The recoil ejection of F from the surface of bare α-Al2O3(0001) treated so that O is replaced by 2 F (2.9 per nm²) (F sitting 0.32 Å below the top atom, 2-fold coordinated to substrate Al, one run after a 10.07 eV kick straight out along the normal, lateral cell area 1.37 nm², 0 K) was studied in r2SCAN molecular dynamics (remark: the fragment may still share charge with the slab where its flight was stopped), where its force pulling the F back (at 5.44 fs) equals 3.67 eV/Å, its force pulling the F back (at 11.45 fs) equals 3.64 eV/Å, its force pulling the F back (at 17.13 fs) equals 2.91 eV/Å, its force pulling the F back (at 24.88 fs) equals 2.05 eV/Å, its force pulling the F back (at 33.71 fs) equals 1.36 eV/Å and its force pulling the F back (at 41.86 fs) equals 0.95 eV/Å.